DFT results

hybrid DFT (HSE06) predicts that the strontium-tantalum pair (Sr_Hf–Ta_Hf) in ZrHfO4 (Pc, #7) (polar orthorhombic phase, Hf and Zr in alternate (001) planes, charge 0, spin 1/2, about C1 symmetry, nucleus: Zr with 7 O at 2.01 to 2.33 Å, 2.1 Å from the atom with the most spin) (remark: this charge is never the stable one) has a CQ(⁹¹Zr) of -16.6 MHz, an EFG asymmetry (Vxx − Vyy)/Vzz of 0.45, a spin-up minus spin-down electron count in the atom's Voronoi cell of -0.013 electrons, a s-projected spin magnetization within the atom's PAW sphere of -0.003 electrons, a p contribution to the site's PAW-sphere spin magnetisation of -0.001 electrons and a d-projected spin magnetization within the atom's PAW sphere of -0.010 electrons.
DD-PBE0 on HSE06 geometries predicts that Cl on O's site next to La on Zr's site in monoclinic ZrO2 (P21/c) (charge -1, spin 1/2, on the O site with 3 Zr at a mean 2.09 Å, about C1 symmetry, nucleus: Zr with 7 O at 2.05 to 2.28 Å, 5.57 Å from the atom with the most spin) (remark: not checked against measurements) has a CQ(⁹¹Zr) of -25.8 MHz.